Calculated properties

Calculations on a tin atom occupying an antimony lattice site in aluminum antimonide (P3m1, trigonal) (biaxial ε∥ = -0.75% on (0001), doping level 1/18) with SCAN yield a calculated largest energy gap near the Fermi level of 1.218 eV and a calculated E_gap (HOMO-LUMO) of 0.000 eV. Measurements on undoped AlSb (phase not stated) find a band gap of 1.6 eV (indirect, conduction minimum near X).
With PET-OMAD-S (machine-learned potential), we obtain for In6P4SbAs (C222, orthorhombic) a volume per atom of 27.2 Å³/atom.
With PBEsol, we obtain for an aluminum atom occupying a magnesium lattice site (3-fold site) in Mg2AsI (P3m1, trigonal) (at a (0001) biaxial strain of -0.75% (ordered structure's axes), site fraction 1/18) a unit-cell parameter a of 4.390 Å, a c-axis length of 7.431 Å, a ⟨d⟩ from the doped site to its 3 NNs of 2.422 Å and a ΔV/V (per-atom volumes) of 0.252 %.
Calculations on a nanosheet of ordered Mo0.75W0.25S2 with PBEsol (remark: doubtful: the cell and its end members may not have kept one structure) yield a mixing energy relative to isostructural MoS2 and WS2 sheets of -1.564 meV/atom.